Computed values

SrAu2Al2 (I4/mmm)
functional: DFT-PBEsol
formation energy: -0.7 eV atom⁻¹